r2SCAN-D4/SMD//B3LYP-D4 gives OH⁻-mediated Ge–O bond scission in the GeO2 model cluster Ge(OH)3-OGe(OH)3 in water (extra explicit waters: 4, etchant: 1 M, mechanism: associative) (remark: this method missed its lab check) a free energy of activation ΔG_act (25 °C, max. rise from reactants or any prior minimum) of 31.0 kJ mol⁻¹ and a log10 of the pseudo-first-order Eyring rate constant per bond in s⁻¹ at 25 °C and 1 mol/L etchant of 7.4. rev-vdW-DF2 gives the reaction RhCp(CO)2* → Rh(CO)2* + (Cp)* on Rh(111) precovered with 5.7 CO per nm² (lateral cell area: 1.57 nm²) (remark: this method missed its lab check on clean surfaces' barriers; DFT didn't follow the whole path) an activation energy from the adsorbed reactant of 0.70 eV and a transition-state energy relative to the gas-phase reactant of -2.69 eV.